Simulation summary

An O atom (bonded to 2 In, 1 Ga and 1 Zn; 2.92 Å from the defect) at an O vacancy holding one H (charge -1; as H on metal; the missing O was bonded to 3 In; nearest metals Ga at 1.6 Å, In at 2.1 Å, In at 2.1 Å, In at 2.2 Å and In at 3.9 Å) in a-InGaZnO (In:Ga:Zn = 10:1:1) was studied in r2SCAN (remark: not checked against measurements; a learned potential made the glass; it may ionize in a larger cell; metals trap two of the electrons, and in HSE06 such forms are almost never as stable as charge +1; without the cell's charged background, about 0.2 eV higher per unit of positive charge; with the core hole its sign may differ), where its initial-state O 1s core-level binding energy shift relative to the O average in the defect-free film equals -0.14 eV and its ΔE_B(O 1s, initial state) with respect to the same site in the defect-free cell equals 0.09 eV. Within r2SCAN, an O atom (of a hydroxyl; neighbours In at 2.15 Å (which has 5 O), In at 2.18 Å (6 O), In at 2.43 Å (7 O); H at 0.978 Å; 0.98 Å from the defect) at interstitial H (charge +1; as a hydroxyl; nearest metals In at 2.6 Å, In at 2.7 Å, In at 2.8 Å, Ga at 2.8 Å and Zn at 2.9 Å) in InGaZnO4 quenched into the amorphous state at 270 K ps⁻¹ (remark: not checked against measurements; a learned potential made the glass; includes a lasting rearrangement of the glass; without the cell's charged background, about 0.2 eV higher per unit of positive charge; with the core hole its sign may differ) is found to have an initial-state O 1s core-level binding energy shift relative to the O average in the defect-free film of 0.75 eV and a ΔE_B(O 1s, initial state) with respect to the same site in the defect-free cell of 1.03 eV. An O atom (bonded to 1 In and 2 Ga; 3.60 Å from the defect) at interstitial H (charge +1; as a hydroxyl; nearest metals Ga at 2.5 Å, In at 2.6 Å, In at 2.6 Å, Zn at 2.8 Å and In at 2.9 Å) in amorphous In-Ga-Zn oxide (In:Ga:Zn = 2:1:1) was studied in r2SCAN (remark: not checked against measurements; a learned potential made the glass; without the cell's charged background, about 0.2 eV higher per unit of positive charge; with the core hole its sign may differ), where its initial-state O 1s core-level binding energy shift relative to the O average in the defect-free film equals 0.40 eV and its ΔE_B(O 1s, initial state) with respect to the same site in the defect-free cell equals 0.11 eV. An O atom (bonded to 1 Ga and 2 Zn; 3.65 Å from the defect) at an O vacancy (charge +2; the missing O was bonded to 1 In and 3 Zn; nearest metals In at 1.6 Å, Zn at 2.5 Å, Zn at 2.5 Å, Zn at 2.7 Å and Ga at 3.0 Å) in a-InGaZnO (In:Ga:Zn = 1:1:4) was studied in r2SCAN (remark: not checked against measurements; a learned potential made the glass; without the cell's charged background, about 0.2 eV higher per unit of positive charge; with the core hole its sign may differ), where its initial-state O 1s core-level binding energy shift relative to the O average in the defect-free film equals -0.16 eV and its ΔE_B(O 1s, initial state) with respect to the same site in the defect-free cell equals 0.08 eV. An O atom (neighbours Zn at 1.91 Å (which has 4 O), In at 2.11 Å (5 O), In at 2.14 Å (6 O), Zn at 2.26 Å (5 O)) in a-InGaZnO (In:Ga:Zn = 4:2:3) (defect-free, quenched sample 5) was studied in r2SCAN (remark: not checked against measurements; a learned potential made the glass), where its initial-state O 1s core-level binding energy shift relative to the O average in the defect-free film equals -0.08 eV. Within r2SCAN, an O atom (bonded to 2 In and 1 Zn; to 3 In and 1 Zn without the defect; 3.03 Å from the defect) at an O vacancy holding one H (charge -1; as H on metal; the missing O was bonded to 2 In and 1 Zn; nearest metals In at 1.6 Å, In at 1.8 Å, Zn at 2.3 Å, In at 3.2 Å and In at 3.3 Å) in amorphous InZnO_x (In/Zn = 1/1) (remark: not checked against measurements; a learned potential made the glass; the structure isn't a minimum in HSE06; it may ionize in a larger cell; metals trap two of the electrons, and in HSE06 such forms are almost never as stable as charge +1; without the cell's charged background, about 0.2 eV higher per unit of positive charge; with the core hole its sign may differ) is found to have an initial-state O 1s core-level binding energy shift relative to the O average in the defect-free film of -0.31 eV and a ΔE_B(O 1s, initial state) with respect to the same site in the defect-free cell of -0.29 eV. Within r2SCAN, an O atom (bonded to 1 In and 4 Zn; to 1 In and 3 Zn without the defect; 3.38 Å from the defect) at an O vacancy holding one H (charge -1; as H on metal; the missing O was bonded to 1 In and 3 Zn; nearest metals Zn at 1.9 Å, Zn at 2.0 Å, Zn at 2.1 Å, In at 2.1 Å and Zn at 3.0 Å) in amorphous InZnO_x (In/Zn = 1/3) (remark: not checked against measurements; a learned potential made the glass; it may ionize in a larger cell; metals trap two of the electrons, and in HSE06 such forms are almost never as stable as charge +1; without the cell's charged background, about 0.2 eV higher per unit of positive charge; with the core hole its sign may differ) is found to have an initial-state O 1s core-level binding energy shift relative to the O average in the defect-free film of 0.45 eV and a ΔE_B(O 1s, initial state) with respect to the same site in the defect-free cell of 0.27 eV. An O atom (neighbours Zn at 1.86 Å (which has 3 O), Zn at 1.90 Å (4 O), Zn at 1.94 Å (4 O); 3.28 Å from the defect) at an O vacancy (charge 0; the missing O was bonded to 1 In and 3 Zn; nearest metals In at 1.3 Å, Zn at 1.7 Å, Zn at 2.4 Å, Zn at 2.6 Å and Zn at 3.5 Å) in amorphous InZnO_x (In/Zn = 1/2) was studied in r2SCAN (remark: not checked against measurements; a learned potential made the glass; with the core hole its sign may differ), where its initial-state O 1s core-level binding energy shift relative to the O average in the defect-free film equals -0.37 eV and its ΔE_B(O 1s, initial state) with respect to the same site in the defect-free cell equals -0.36 eV. Within r2SCAN, an O vacancy holding one H (charge +1) in amorphous In-Ga oxide (In:Ga = 1:5) (remark: not checked against measurements; a learned potential made the glass; without the cell's charged background, about 0.2 eV higher per unit of positive charge; with the core hole its sign may differ; some sites include a lasting rearrangement of the glass) is found to have an O 1s core-level shift ΔE_B in the initial-state approximation, averaged over all O within 4 Å of the defect and referenced to those atoms without the defect (mean value for 6 sites) of 0.19 eV, an initial-state O 1s core-electron binding energy shift (ΔCEBE) from the same atoms in the defect-free host, averaged over O within 4 Å of the defect, minimum of 6 sites sampled of 0.03 eV and an initial-state O 1s core-level shift (CLS) in binding energy, averaged over O within a 4 Å radius of the defect versus the same atoms in the pristine host, highest among 6 defect sites of 0.33 eV. An O atom (bonded to 3 In; 1.72 Å from the defect) at interstitial H (charge +1; as a hydroxyl; nearest metals In at 2.4 Å, In at 2.6 Å, In at 2.8 Å, In at 2.9 Å and In at 3.4 Å) in a-InGaZnO (In:Ga:Zn = 3:1:2) was studied in r2SCAN (remark: not checked against measurements; a learned potential made the glass; without the cell's charged background, about 0.2 eV higher per unit of positive charge; with the core hole its sign may differ), where its initial-state O 1s core-level binding energy shift relative to the O average in the defect-free film equals -0.05 eV and its ΔE_B(O 1s, initial state) with respect to the same site in the defect-free cell equals -0.07 eV. Within r2SCAN, an O atom (bonded to 4 Zn; 2.98 Å from the defect) at an O vacancy (charge 0; the missing O was bonded to 4 Zn; nearest metals Zn at 1.4 Å, Zn at 1.7 Å, Zn at 2.1 Å, Zn at 2.5 Å and Zn at 3.6 Å) in amorphous InZnO_x (In/Zn = 1/5) (remark: not checked against measurements; a learned potential made the glass; with the core hole its sign may differ) is found to have an initial-state O 1s core-level binding energy shift relative to the O average in the defect-free film of 0.52 eV and a ΔE_B(O 1s, initial state) with respect to the same site in the defect-free cell of 0.40 eV. An O atom (bonded to 4 In; 2.75 Å from the defect) at interstitial H (charge -1; as H on metal; nearest metals In at 2.0 Å, In at 2.0 Å, In at 2.8 Å, In at 2.9 Å and In at 3.0 Å) in a-InGaZnO (In:Ga:Zn = 3:1:1) was studied in r2SCAN (remark: not checked against measurements; a learned potential made the glass; usually not the lowest form at this charge; includes a lasting rearrangement of the glass; without the cell's charged background, about 0.2 eV higher per unit of positive charge; with the core hole its sign may differ), where its initial-state O 1s core-level binding energy shift relative to the O average in the defect-free film equals 0.19 eV and its ΔE_B(O 1s, initial state) with respect to the same site in the defect-free cell equals 0.03 eV. Within r2SCAN, an O atom (bonded to 1 Ga and 3 Zn; 2.81 Å from the defect) at interstitial H (charge -1; as a hydroxyl; nearest metals Ga at 2.4 Å, Zn at 2.5 Å, Zn at 2.6 Å, Zn at 2.7 Å and Ga at 2.9 Å) in a-InGaZnO (In:Ga:Zn = 1:3:6) (remark: not checked against measurements; a learned potential made the glass; metals trap two of the electrons, and in HSE06 such forms are almost never as stable as charge +1; includes a lasting rearrangement of the glass; without the cell's charged background, about 0.2 eV higher per unit of positive charge; with the core hole its sign may differ) is found to have an initial-state O 1s core-level binding energy shift relative to the O average in the defect-free film of 0.30 eV and a ΔE_B(O 1s, initial state) with respect to the same site in the defect-free cell of 0.05 eV. Within r2SCAN, an O atom (bonded to 1 In and 3 Zn; 3.87 Å from the defect) at interstitial H (charge +1; as a hydroxyl; nearest metals Zn at 2.4 Å, Zn at 2.4 Å, In at 2.5 Å, Zn at 2.8 Å and In at 2.9 Å) in a-InGaZnO (In:Ga:Zn = 5:1:6) (remark: not checked against measurements; a learned potential made the glass; without the cell's charged background, about 0.2 eV higher per unit of positive charge; with the core hole its sign may differ) is found to have an initial-state O 1s core-level binding energy shift relative to the O average in the defect-free film of 0.32 eV and a ΔE_B(O 1s, initial state) with respect to the same site in the defect-free cell of 0.03 eV. An O atom (bonded to 1 In, 1 Ga and 1 Zn; 3.61 Å from the defect) at interstitial H (charge +1; as a hydroxyl; nearest metals Zn at 2.3 Å, In at 2.3 Å, Zn at 2.4 Å, Ga at 2.7 Å and Zn at 3.0 Å) in a-InGaZnO (In:Ga:Zn = 2:1:3) was studied in r2SCAN (remark: not checked against measurements; a learned potential made the glass; without the cell's charged background, about 0.2 eV higher per unit of positive charge; with the core hole its sign may differ), where its initial-state O 1s core-level binding energy shift relative to the O average in the defect-free film equals 0.51 eV and its ΔE_B(O 1s, initial state) with respect to the same site in the defect-free cell equals 0.12 eV. An O atom (bonded to 1 Ga and 2 Zn; 3.82 Å from the defect) at an O vacancy holding one H (charge +1; as H on metal; the missing O was bonded to 1 In, 1 Ga and 2 Zn; nearest metals Ga at 1.7 Å, Zn at 2.1 Å, Zn at 2.3 Å, In at 2.8 Å and Ga at 3.5 Å) in a-InGaZnO (In:Ga:Zn = 1:3:2) was studied in r2SCAN (remark: not checked against measurements; a learned potential made the glass; without the cell's charged background, about 0.2 eV higher per unit of positive charge; with the core hole its sign may differ), where its initial-state O 1s core-level binding energy shift relative to the O average in the defect-free film equals -0.61 eV and its ΔE_B(O 1s, initial state) with respect to the same site in the defect-free cell equals -0.02 eV. An O atom (bonded to 1 In and 2 Ga; 2.99 Å from the defect) at interstitial H (charge -1; as H on metal; nearest metals Zn at 1.7 Å, In at 2.0 Å, In at 2.6 Å, Zn at 3.0 Å and Ga at 3.1 Å) in a-InGaZnO (In:Ga:Zn = 1:2:1) was studied in r2SCAN (remark: not checked against measurements; a learned potential made the glass; usually not the lowest form at this charge; without the cell's charged background, about 0.2 eV higher per unit of positive charge; with the core hole its sign may differ), where its initial-state O 1s core-level binding energy shift relative to the O average in the defect-free film equals 0.16 eV and its ΔE_B(O 1s, initial state) with respect to the same site in the defect-free cell equals 0.03 eV. An O atom (bonded to 1 In and 2 Ga; to 2 In and 2 Ga without the defect; 3.18 Å from the defect) at interstitial H (charge +1; as a hydroxyl; nearest metals In at 2.5 Å, In at 2.6 Å, Ga at 2.6 Å, In at 2.6 Å and In at 2.7 Å) in amorphous InGaO_x (In/Ga = 2/1) was studied in r2SCAN (remark: not checked against measurements; a learned potential made the glass; without the cell's charged background, about 0.2 eV higher per unit of positive charge; with the core hole its sign may differ), where its initial-state O 1s core-level binding energy shift relative to the O average in the defect-free film equals 0.49 eV and its ΔE_B(O 1s, initial state) with respect to the same site in the defect-free cell equals 0.09 eV. Within r2SCAN, an O atom (bonded to 3 In; 3.28 Å from the defect) at interstitial H (charge -1; as a hydroxyl; nearest metals In at 2.5 Å, In at 2.5 Å, In at 2.6 Å, In at 2.8 Å and In at 2.8 Å) in glassy In2O3 (remark: not checked against measurements; a learned potential made the glass; it may ionize in a larger cell; metals trap two of the electrons, and in HSE06 such forms are almost never as stable as charge +1; includes a lasting rearrangement of the glass; without the cell's charged background, about 0.2 eV higher per unit of positive charge; with the core hole its sign may differ) is found to have an initial-state O 1s core-level binding energy shift relative to the O average in the defect-free film of -0.69 eV and a ΔE_B(O 1s, initial state) with respect to the same site in the defect-free cell of 0.03 eV. Within r2SCAN, an O atom (bonded to 3 In and 1 Ga; 3.00 Å from the defect) at an O vacancy holding two H (charge +2; as one H on metal and a hydroxyl; the missing O was bonded to 1 In and 2 Ga; nearest metals In at 2.0 Å, Ga at 2.2 Å, Ga at 2.2 Å, Ga at 3.2 Å and In at 3.3 Å) in amorphous InGaO_x (In/Ga = 1/1) (remark: not checked against measurements; a learned potential made the glass; the structure isn't a minimum in HSE06; without the cell's charged background, about 0.2 eV higher per unit of positive charge; with the core hole its sign may differ) is found to have an initial-state O 1s core-level binding energy shift relative to the O average in the defect-free film of -0.40 eV and a ΔE_B(O 1s, initial state) with respect to the same site in the defect-free cell of -0.08 eV. An O atom (bonded to 1 Ga and 2 Zn; 3.71 Å from the defect) at an O vacancy holding one H (charge -1; as H on metal; the missing O was bonded to 2 In and 2 Zn; nearest metals In at 1.7 Å, Zn at 1.9 Å, Zn at 2.0 Å, Zn at 2.6 Å and Zn at 3.3 Å) in a-InGaZnO (In:Ga:Zn = 1:1:2) was studied in r2SCAN (remark: not checked against measurements; a learned potential made the glass; it may ionize in a larger cell; metals trap two of the electrons, and in HSE06 such forms are almost never as stable as charge +1; includes a lasting rearrangement of the glass; without the cell's charged background, about 0.2 eV higher per unit of positive charge; with the core hole its sign may differ), where its initial-state O 1s core-level binding energy shift relative to the O average in the defect-free film equals -0.61 eV and its ΔE_B(O 1s, initial state) with respect to the same site in the defect-free cell equals 0.05 eV. Within r2SCAN, an O atom (bonded to 1 Ga and 2 Zn; 3.83 Å from the defect) at interstitial H (charge -1; as a hydroxyl; nearest metals Zn at 2.4 Å, Zn at 2.4 Å, Zn at 2.4 Å, Ga at 2.9 Å and Zn at 2.9 Å) in amorphous GaZnO_x (Ga/Zn = 1/5) (remark: not checked against measurements; a learned potential made the glass; metals trap two of the electrons, and in HSE06 such forms are almost never as stable as charge +1; without the cell's charged background, about 0.2 eV higher per unit of positive charge; with the core hole its sign may differ) is found to have an initial-state O 1s core-level binding energy shift relative to the O average in the defect-free film of -0.39 eV and a ΔE_B(O 1s, initial state) with respect to the same site in the defect-free cell of -0.18 eV. An O atom (bonded to 2 Ga and 2 Zn; 3.06 Å from the defect) at interstitial H (charge -1; as a hydroxyl; nearest metals Zn at 2.3 Å, Zn at 2.4 Å, Ga at 2.7 Å, Zn at 2.7 Å and Ga at 2.7 Å) in a-InGaZnO (In:Ga:Zn = 2:2:1) was studied in r2SCAN (remark: not checked against measurements; a learned potential made the glass; the structure isn't a minimum in HSE06; metals trap two of the electrons, and in HSE06 such forms are almost never as stable as charge +1; without the cell's charged background, about 0.2 eV higher per unit of positive charge; with the core hole its sign may differ), where its initial-state O 1s core-level binding energy shift relative to the O average in the defect-free film equals 0.16 eV and its ΔE_B(O 1s, initial state) with respect to the same site in the defect-free cell equals 0.01 eV. An O atom (bonded to 2 Ga and 1 Zn; 3.26 Å from the defect) at an O vacancy holding one H (charge -1; as H on metal; the missing O was bonded to 2 Ga and 2 Zn; nearest metals Ga at 1.1 Å, Ga at 1.7 Å, Zn at 2.5 Å, Ga at 3.2 Å and Zn at 3.4 Å) in amorphous GaZnO_x (Ga/Zn = 2/1) was studied in r2SCAN (remark: not checked against measurements; a learned potential made the glass; metals trap two of the electrons, and in HSE06 such forms are almost never as stable as charge +1; includes a lasting rearrangement of the glass; without the cell's charged background, about 0.2 eV higher per unit of positive charge; with the core hole its sign may differ), where its initial-state O 1s core-level binding energy shift relative to the O average in the defect-free film equals -0.04 eV and its ΔE_B(O 1s, initial state) with respect to the same site in the defect-free cell equals -0.12 eV. An O atom (bonded to 1 Ga and 3 Zn; 3.94 Å from the defect) at an O vacancy holding one H (charge +1; as H on metal; the missing O was bonded to 2 Ga and 1 Zn; nearest metals Ga at 1.8 Å, Zn at 1.9 Å, Zn at 2.5 Å, Ga at 3.2 Å and Zn at 3.6 Å) in amorphous GaZnO_x (Ga/Zn = 1/2) was studied in r2SCAN (remark: not checked against measurements; a learned potential made the glass; includes a lasting rearrangement of the glass; without the cell's charged background, about 0.2 eV higher per unit of positive charge; with the core hole its sign may differ), where its initial-state O 1s core-level binding energy shift relative to the O average in the defect-free film equals 0.48 eV and its ΔE_B(O 1s, initial state) with respect to the same site in the defect-free cell equals 0.07 eV. An O atom (bonded to 3 Ga; 3.45 Å from the defect) at interstitial H (charge -1; as a hydroxyl; nearest metals Ga at 2.6 Å, Zn at 2.7 Å, Ga at 3.1 Å, Ga at 3.2 Å and Ga at 3.3 Å) in amorphous GaZnO_x (Ga/Zn = 5/1) was studied in r2SCAN (remark: not checked against measurements; a learned potential made the glass; metals trap two of the electrons, and in HSE06 such forms are almost never as stable as charge +1; includes a lasting rearrangement of the glass; without the cell's charged background, about 0.2 eV higher per unit of positive charge; with the core hole its sign may differ), where its initial-state O 1s core-level binding energy shift relative to the O average in the defect-free film equals 0.34 eV and its ΔE_B(O 1s, initial state) with respect to the same site in the defect-free cell equals -0.08 eV. Within r2SCAN, an O atom (bonded to 3 Ga; 3.53 Å from the defect) at an O vacancy (charge 0; the missing O was bonded to 3 Ga; nearest metals Ga at 1.6 Å, Ga at 1.6 Å, Ga at 3.0 Å, Ga at 3.1 Å and Ga at 3.8 Å) in amorphous Ga2O3 (remark: not checked against measurements; a learned potential made the glass; with the core hole its sign may differ) is found to have an initial-state O 1s core-level binding energy shift relative to the O average in the defect-free film of 0.16 eV and a ΔE_B(O 1s, initial state) with respect to the same site in the defect-free cell of 0.14 eV. Within r2SCAN, an O atom (bonded to 1 In, 2 Ga and 1 Zn; 2.76 Å from the defect) at an O vacancy (charge +2; the missing O was bonded to 1 Ga and 2 Zn; nearest metals Zn at 2.4 Å, Zn at 2.5 Å, Ga at 2.7 Å, In at 2.9 Å and Ga at 3.4 Å) in amorphous In-Ga-Zn oxide (In:Ga:Zn = 5:1:3) (remark: not checked against measurements; a learned potential made the glass; without the cell's charged background, about 0.2 eV higher per unit of positive charge; with the core hole its sign may differ) is found to have an initial-state O 1s core-level binding energy shift relative to the O average in the defect-free film of 0.76 eV and a ΔE_B(O 1s, initial state) with respect to the same site in the defect-free cell of -0.33 eV.